DFT results

According to PET-OMat-S (machine-learned potential), an As_C center (site 3 of 10) in C2SiTi (Cm) (1/20 substitution) has a substitution energy E_sub of 1.81 eV.
At the PET-OMat-S (machine-learned potential) level, an isolated sheet of iron(II) selenide (P4/nmm) (layer count 1) (remark: doubtful: it includes the strain energy of another functional's geometry) shows a ΔH_f of -0.28 eV per atom.
At the HSEsol level, the (110) surface plane of tetragonal silicon disulfide (I-42d) (film 11.7 angstroms in thickness) shows an ionization potential of 7.50 eV.
At the PBE+D3(BJ) level, a Se_I center in caesium dichloroiodide (R-3m) (1/8 substitution) shows a total magnetic moment per cell of 1 μB and a maximum spin magnetic moment on a single atom of 0.754 μB.
At the r²SCANh level, a V_Ti^× center in MoSeTe3Ti (P3m1) (supercell size: 24 atoms) (remark: doubtful: the moment doesn't fit the electron count, so bands are partly filled on this k-mesh) shows a calculated ε(lowest unoccupied) − ε(highest occupied) of 0.000 eV, a total magnetic moment per cell of 1.5 μB and a maximum spin magnetic moment on a single atom of 0.169 μB.
According to vdW-DF-cx, an isolated sheet of HSi3Sn (Cl-terminated in place of the outermost H) has a calculated smallest valence-to-conduction band gap at the same k-point of 0.789 eV.
At the r2SCAN level, ordered Hf0.5Ti0.5WO4 (Cmmm) shows a calculated band gap of 0.00 eV.
At the PBE level, the (110) surface plane of AuGeSc (F-43m) (film 8.9 angstroms in thickness) shows a work function Φ of 4.04 eV.
According to rev-vdW-DF2, BeBrCl (Ima2) has a ΔH_f of -1.41 eV per atom.
According to r²SCAN+D4, the (11-20) surface plane of aluminum oxide (R-3) (film 9.6 angstroms in thickness) has an electron affinity (EA) of 3.23 eV. When Al2O3 (phase not stated) is measured, the electron affinity is 1 eV.
According to WC, the (001) surface plane of iron (Fm-3m) (film 18.7 angstroms in thickness) (remark: doubtful: it includes the strain energy of another functional's geometry) has a surface formation energy of 3.78 J m-2. Measurements on Fe (phase not stated) find a mean surface energy of 2.1 J/m² (generally measured just below melting point).
At the LAK level, TaNbO4 (Pmmm) (remark: doubtful: it includes the strain energy of another functional's geometry) shows a ΔH_f of -2.80 eV per atom.
According to PBE, the (10-10) surface plane of palladium silicide (P-62m) (film 22.4 angstroms in thickness) (remark: doubtful: it includes the strain energy of another functional's geometry) has a surface formation energy of 1.45 J m-2.
According to PBE+D3(BJ), Sb substituting for S (site 1 of 4) in NbMo3S8 (Pmm2) (1 in 16) has a density of states within about 0.4 eV of the Fermi energy of 0.271 states/eV per atom.
At the PBE+D3(BJ) level, an isolated sheet of O1-nickel dioxide (P-3m1) (number of layers: 2) shows an energy of cleavage of 0.34 J m-2.
At the PBE level, the (100) surface plane of ClKO3 (Pnma) (film 13.8 angstroms in thickness) shows an ionization potential of 6.51 eV.